* ordered Cd0.5Zn0.5O [P3m1, trigonal], +4.5% (0001) biaxial strain: PBE+D4 E(ε) − E(0) 22.29 meV atom⁻¹, average in-plane stress (tensile positive) 5.308 GPa
* ordered Ge0.75Si0.25 [R-3m, rhombohedral], +1.5% (0001) biaxial strain, out-of-plane dimension fixed: GFN1-xTB (tight binding) E(ε) − E(0) 5.448 meV atom⁻¹, average in-plane stress (tensile positive) 2.355 GPa